{"formula": "diamond cubic silicon", "case": "Co_Si, charge -1, spin 1, about Cs symmetry, nucleus: Si with 4 Si at 2.35 to 2.36 Å, 5.93 Å from the atom with the most spin, mean of 4 alike", "xc": "PBEsol on HSE06 geometries", "N↑ − N↓ in the atom's Voronoi cell [electrons]": 0.021}